[DFT-PBE] HfZrCN(11-20) surface (R3m), 8.2 Å film: work function = 3.15 eV